Computed values

| formula | space group | case | method | remark | energy of the cheapest swap of two unlike atoms [eV] |
|---|---|---|---|---|---|
| orthorhombic CsTbHgSe3 | Cmcm | - | r2SCAN+rVV10 | - | 1.95 |
| triclinic OsSi2P4 | P1 | - | r²SCAN | - | 3.06 |
| LaIrSi | P213 | elements: metals | r²SCAN | - | 2.50 |
| monoclinic Ag2BeSiO4 | Pc | elements: metals | r²SCAN | - | 1.99 |
| orthorhombic FeIr2 | Immm | - | r²SCAN | - | -0.28 |
| trigonal Ac4CdP4Te | P3m1 | elements: metals | r²SCAN | - | 1.34 |
| monoclinic OsSbSe | P21/c | elements: metals | r2SCAN+rVV10 | - | 5.51 |
| PrNi9Si2 | I41/amd | elements: metals | r²SCAN | - | 0.98 |
| Hf3TeSe5 | P31m | elements: metals | r2SCAN+rVV10 | - | 7.35 |
| orthorhombic GdTiNbO6 | Pnc2 | elements: metals | r²SCAN | - | 0.07 |
| tetragonal CoSi4 | P4/mmm | elements: metals | r²SCAN | - | 2.54 |
| cubic YAl2 | Fd-3m | elements: metals | PBEsol | - | 3.28 |
| tetragonal Mn2Fe3Si5 | P4/mnc | elements: metals | r²SCAN | - | 0.44 |
| hexagonal AcNi5 | P6/mmm | elements: metals | r²SCAN | another defect is cheaper | 5.80 |
| CsAgZrTe2S | Pnma | - | r2SCAN+rVV10 | another defect is cheaper | 1.82 |
| rhombohedral Mg4TeSe3 | R-3m | elements: metals | r2SCAN+rVV10 | - | 7.27 |
| LaPt | Cmcm | elements: metals | r²SCAN | another defect is cheaper | 5.96 |
| rhombohedral Li13Zn4N7 | R-3m | - | r²SCAN | - | 0.17 |
| orthorhombic Zr3Ni | Cmcm | elements: metals | r²SCAN | - | 1.51 |
| cubic OsTeS | P213 | elements: metals | r2SCAN+rVV10 | - | 4.42 |
| rhombohedral LaCd3PSe3 | R3m | elements: metals | r2SCAN+rVV10 | - | 1.62 |
| SrMnGe | P4/nmm | elements: metals | r2SCAN+rVV10 | - | 3.43 |
| triclinic CsAg2VSe3S | P1 | - | r²SCAN | - | 1.07 |
| wurtzite-stannite Cu2ZnSnS4 | - | - | HSE06 | - | 0.23 |
| trigonal Y3CuSb3 | P3m1 | elements: metals | r²SCAN | another defect is cheaper | 2.86 |
| tetragonal FeAlSi | I4mm | elements: metals | r²SCAN | - | 0.15 |
| hexagonal SrZrN2 | P63/mmc | - | r²SCAN | - | 2.67 |
| hexagonal BaThAs2 | P63/mmc | elements: metals | r²SCAN | - | 1.66 |
| rhombohedral HfSi2P4 | R3m | elements: metals | r²SCAN | - | 2.31 |
| tetragonal Bi2ThO4Te | P4/mmm | elements: metals | HSE06 | - | 1.59 |
| cubic BeRh2S4 | Fd-3m | elements: metals | r²SCAN | - | 1.47 |
| hexagonal CaAl2As2 | P63/mmc | elements: metals | r2SCAN+rVV10 | - | 3.78 |